Compound; Space group; Functional; Remark; Formation energy referenced to the Pm phases of WSSe and WTeSe [meV atom⁻¹]
W2TeSSe2; #6; PET-OMAD-S (machine-learned potential); doubtful: it includes the strain energy of another functional's geometry; 11.77